transition-state theory on PBEsol predicts that a single Rh adatom at an A-type step on Rh(111) with Ge in every other edge site (remark: the same calculation in r2SCAN+rVV10 missed its lab check on barriers; the adatom is metastable, as it's lower once it enters or rearranges the surface; the added element's arrangement is assumed) has a rate constant k(25 °C) per path for descent of the step by hopping of 0.33 s⁻¹, a rate constant k(100 °C) per path for descent of the step by hopping of 140 s⁻¹, a rate constant k(250 °C) per path for descent of the step by hopping of 130000 s⁻¹ and a rate constant k(400 °C) per path for descent of the step by hopping of 5.7e+06 s⁻¹.